{"compound": "polar orthorhombic (Pca21) Hf0.5Zr0.5O2 with Gd on 6.25% of the cation sites and compensating vacancies on 1.56% of the O sites", "system": "(001) film at -2% biaxial strain, one quasi-random Hf15Zr15Gd2O63 cell, uniform polarization reversal with oxygen crossing the cation planes, through Pbcm", "method": "r²SCAN+rVV10", "remark": "not checked against measurements", "polarisation switching barrier [meV per formula unit]": 132.7, "energy of the switched state referenced to the as-built state, dopants staying on the same sites [meV per formula unit]": 2.9, "Ps along c (ΔP/2) [μC/cm²]": 65.2}
{"compound": "Pca2₁ HfO₂ with 12.5% La on cation sites, compensated by vacancies on 3.12% of O sites", "system": "stress-free, one quasi-random Hf28La4O62 cell, uniform polarization reversal with oxygen crossing the cation planes, through Pbcm", "method": "r²SCAN+rVV10", "remark": "not checked against measurements; includes an atom's hop to another site", "polarisation switching barrier [meV per formula unit]": 184.9, "energy of the switched state referenced to the as-built state, dopants staying on the same sites [meV per formula unit]": 55.2, "Ps along c (ΔP/2) [μC/cm²]": 74.2}
{"compound": "polar orthorhombic (Pca21) ZrO₂ with Ti on 6.25% of the cation sites", "system": "(001) film at +2% biaxial strain, one quasi-random Zr30Ti2O64 cell, uniform polarization reversal with the polar and spacer layers swapping roles", "method": "LDA", "remark": "not checked against measurements; probably an upper bound", "polarisation switching barrier [meV per formula unit]": 11.8}
{"compound": "wurtzite AlN with Be on 4.17% of the cation sites and O on 4.17% of the anion sites", "system": "stress-free, one quasi-random Al46Be2N46O2 cell, lowest unconstrained path found for polarization reversal in 48 formula units", "method": "LDA", "remark": "not checked against measurements", "polarisation switching barrier [meV per formula unit]": 92.8}
{"compound": "polar orthorhombic Hf₀.₅Zr₀.₅O₂ whose cation sites are 6.25% Al and 3.12% Ge, with 1.56% of the O sites vacant to compensate", "system": "stress-free, one quasi-random Zr15Hf14Al2GeO63 cell, uniform polarization reversal with the polar and spacer layers swapping roles", "method": "r²SCAN+rVV10", "remark": "not checked against measurements", "polarisation switching barrier [meV per formula unit]": 28.6, "energy of the switched state referenced to the as-built state, dopants staying on the same sites [meV per formula unit]": 19.8, "Ps along c (ΔP/2) [μC/cm²]": 36.1}
{"compound": "Sc,F-codoped polar orthorhombic Hf₀.₅Zr₀.₅O₂ (Pca2₁) with Sc on 6.25% of cation sites and F on 3.12% of anion sites", "system": "stress-free, one quasi-random Hf15Zr15Sc2O62F2 cell, lowest unconstrained path found for polarization reversal in 32 formula units", "method": "PBEsol", "remark": "not checked against measurements", "polarisation switching barrier [meV per formula unit]": 49.4}
{"compound": "wurtzite AlN with Sc on 12.5% of the cation sites", "system": "stress-free, one quasi-random Al42Sc6N48 cell, lowest unconstrained path found for polarization reversal in 48 formula units", "method": "HSE06 on r²SCAN+rVV10 geometries", "remark": "not checked against measurements", "polarisation switching barrier [meV per formula unit]": 76.5}
{"compound": "Lu-doped wurtzite GaN with Lu on 16.7% of cation sites", "system": "(0001) film at -3% biaxial strain, one quasi-random Ga40Lu8N48 cell, lowest unconstrained path found for polarization reversal in 48 formula units", "method": "r2SCAN", "remark": "not checked against measurements", "polarisation switching barrier [meV per formula unit]": 105.0}